{"compound": "β-Ga2O3", "space_group": "C2/m", "system": "Sr on Ga's site, octahedral Ga site, charge -1", "method": "DFT-PBEsol", "on-site force constant of Sr (softest direction) [eV/Å²]": 10.5, "on-site force constant of Sr (intermediate direction) [eV/Å²]": 15.4, "on-site force constant of Sr (stiffest direction) [eV/Å²]": 18.0}